We ran DFT (PBEsol) on La4RuZn3 in Pmm2 and found that its density is 7.077 g/cm³, its mean distance to the nearest neighbour is 2.826 Å, its lattice constant a is 3.987 Å, its lattice constant b is 4.587 Å, its lattice constant c is 10.94 Å and its mean distance from the Zn site to its 9 nearest neighbours is 3.068 Å. We ran DFT (PBEsol) on rhombohedral Co1 Ni2 O6 Ta1 in R3 and found that its volume is 10.0 Å³/atom. When trigonal C5 Si2 Ti2 V1 in P3m1 (+3% (11$\bar{2}$0) biaxial strain) is calculated with DFT (PBEsol), the calculated band gap is 0.00 eV. We ran DFT (LDA) on hexagonal Mo2 Si1 in P$\bar{6}$2m (same cell size and shape as Fe$_2$Si) and found that its density of states within about 0.2 eV of the Fermi level is 0.507 states/eV per atom.